Computed values

crystal, space group, method, ⟨ħω_p⟩ [eV]
tetragonal Co₂Al₃, "I4/mmm, No. 139", "r2SCAN, from the Fermi surface", 3.71